Calculated properties

compound; symmetry; case; functional; remark; result
CaCu2O2; #141; [110]–[001] shear strain: +1.5%; PBE+D3; -; "elastic strain energy 0.292 meV per atom; shearing stress 0.438 GPa"
CdZn3Se4; Pmm2; +3.6% biaxial strain in the (100) plane; Stillinger-Weber (force field); -; "elastic strain energy 21.92 meV per atom; average in-plane stress (tensile positive) 3.934 GPa"
ordered Mg0.2Zn0.8O; #12; +2.25% axial strain along [001] at fixed cross-section; DFT (PBEsol); -; "elastic strain energy 4.575 meV per atom; uniaxial stress (+ tensile, − compressive) 6.689 GPa"
ordered Ta0.5Nb0.5N; #187; +3% [11-20] uniaxial strain; PET-OMat-S (machine-learned potential); -; "elastic strain energy 15.57 meV per atom; uniaxial stress (+ tensile, − compressive) 14.93 GPa"
TiO2(B); C2/m; -1% uniaxial strain along [010]; GFN1-xTB (tight binding); -; "elastic strain energy 0.593 meV per atom; uniaxial stress (+ tensile, − compressive) -1.792 GPa"
Fe3Co2; #69; +2% (100) biaxial strain, out-of-plane dimension fixed; MEAM (force field); -; "elastic strain energy 11.15 meV per atom; average in-plane stress (tensile positive) 7.430 GPa"
double perovskite Cs2KInF6; -; [110]–[001] shear strain: +4.5%; DFT-LDA; -; "elastic strain energy 1.607 meV per atom; shearing stress 0.643 GPa"
hexagonal lanthana; #164; [1-100]–[11-20] shear strain: +4.5%; DFT (PBEsol); -; "elastic strain energy 4.338 meV per atom; shearing stress 1.931 GPa"
Li2TaNbO6; R-3; -1.5% biaxial strain in the (11-20) plane; DFT (PBE); -; "elastic strain energy 5.425 meV per atom; average in-plane stress (tensile positive) -5.129 GPa"
Mg2Pb (magnesium plumbide); #225; biaxially strained by +1.5% in the (001) plane; PET-OMat-S (machine-learned potential); -; "elastic strain energy 2.416 meV per atom; average in-plane stress (tensile positive) 0.956 GPa"
PdPtSi2; #11; -1% [010] uniaxial strain; DFT (PBEsol); -; "elastic strain energy 0.617 meV per atom; uniaxial stress (+ tensile, − compressive) -1.107 GPa"
ilmenite-type MnSnO3; R-3; +1.5% biaxial strain in the (0001) plane; rigid-ion Morse (force field); -; "elastic strain energy 5.147 meV per atom; average in-plane stress (tensile positive) 4.457 GPa"
Ti4PtNi3Si4; #6; biaxially strained by +1.2% in the (001) plane; CHGNet 0.3.0 (machine-learned potential); -; "elastic strain energy 1.398 meV per atom; average in-plane stress (tensile positive) 1.272 GPa"
WO3 (tungsten(VI) oxide); #63; biaxially strained by +0.8% in the (010) plane; DFT (PBE); -; "elastic strain energy 1.674 meV per atom; average in-plane stress (tensile positive) 2.539 GPa"
monoclinic zirconium dioxide; #14; biaxially strained by -1.5% in the (001) plane; rigid-ion Morse (force field); -; "elastic strain energy 8.973 meV per atom; average in-plane stress (tensile positive) -7.940 GPa"
ordered Ga0.8Al0.2P; #44; -1.5% (010) biaxial strain, out-of-plane dimension fixed; PET-OMat-S (machine-learned potential); -; "elastic strain energy 5.790 meV per atom; average in-plane stress (tensile positive) -3.040 GPa"
Ag2GaAlS4; #82; biaxially strained by +2.4% in the (001) plane; DFT (PBEsol); -; "elastic strain energy 4.717 meV per atom; average in-plane stress (tensile positive) 1.488 GPa"
TiMo3S6Se2; -; sheet, +2% biaxial strain in its plane; GFN1-xTB (tight binding); -; "elastic strain energy 6.308 meV per atom; avg. in-plane σ2D (tension > 0) 1.537 N/m"
Co4Ni4Si3Ge; #6; +1% [010] uniaxial strain; PET-OMat-S (machine-learned potential); -; "elastic strain energy 0.788 meV per atom; uniaxial stress (+ tensile, − compressive) 2.302 GPa"
Ti2Nb2CN3; Pmmm; +2% biaxial strain in the (100) plane; PET-OMAD-S (machine-learned potential); -; "elastic strain energy 13.30 meV per atom; average in-plane stress (tensile positive) 10.24 GPa"
Sc2Ta2Al3; #191; biaxially strained by -1% in the (0001) plane; PET-OMat-S (machine-learned potential); -; "elastic strain energy 3.139 meV per atom; average in-plane stress (tensile positive) -2.801 GPa"
4H-silicon carbide; #186; biaxially strained by +3% in the (0001) plane; DFT (PBEsol); -; "elastic strain energy 32.35 meV per atom; average in-plane stress (tensile positive) 15.81 GPa"
InSc2N3; P-3m1; -0.8% biaxial strain in the (0001) plane; DFT (PBE); -; "elastic strain energy 2.369 meV per atom; average in-plane stress (tensile positive) -3.624 GPa"
ZrNb5N6; #155; biaxially strained by +3% in the (10-10) plane; r2SCAN meta-GGA; doubtful; elastic strain energy 37.27 meV per atom